DFT results

We ran r2SCAN+rVV10 on a free-standing (110) film of 8 cation layers cut from polar orthorhombic (Pca21) ZrO2 (polar axis c, with 2 H2O taken up on each face per 37 Å² cell) (remark: the same calculation in HSE06 missed its lab check; sensitive to the arrangement of H; the k-mesh can miss a band edge) and found that its ionisation energy (from the bulk band edge, mean of both faces) is 6.67 eV.
We ran one-shot HSE06 on r2SCAN+rVV10 orbitals and geometries on a freestanding (111)-oriented HfO₂ thin film 5 cation layers thick, cut from the ferroelectric orthorhombic Pca2_1 phase (polarization along c, 1 NH₂⁻ adsorbed on the positive surface and 1 H⁺ on the negative surface per 45 Å² cell) (remark: this method missed its lab check; sensitive to the arrangement of H; the k-mesh can miss a band edge) and found that its ionisation energy (from the bulk band edge, polarization's positive face) is 7.42 eV and its ionisation energy (from the bulk band edge, polarization's negative face) is 7.27 eV.
When a freestanding (111)-oriented Hf₀.₅Zr₀.₅O₂ thin film 5 cation layers thick, cut from the ferroelectric orthorhombic Pca2_1 phase (polar axis c, Hf and Zr in alternate planes, in-plane lattice relaxed, with areas as cut, with 1 × (OH⁻ added on the positive face and H⁺ added on the negative face) per 45 Å² cell) is calculated with one-shot HSE06 on r2SCAN+rVV10 orbitals and geometries (remark: this method missed its lab check; sensitive to the arrangement of H; the k-mesh can miss a band edge), the ionisation energy (from the bulk band edge, polarization's positive face) is 7.33 eV and the ionisation energy (from the bulk band edge, polarization's negative face) is 7.22 eV.